| Formula | Case | Functional | Remark | Harmonic normal-mode frequency [cm-1] |
|---|---|---|---|---|
| α-cristobalite SiO2(101) with a single-silanol density of 4.9 nm⁻² | band of the bend of OH bonded to Ge (the lower in wavenumber of 2 such; one mode per cell) at the reacting site after the step Ge-O-H* + HfCl4 → Ge-O-HfCl3* + HCl (earlier: GeCl4 binds at O-H and loses Cl as HCl, then H2O replaces the grafted group's Cl with OH, releasing HCl (three times)), slab model with a cell area of 1.6 nm² | rev-vdW-DF2 | such values missed their lab check in r2SCAN+rVV10; the product may have lower forms | 936 |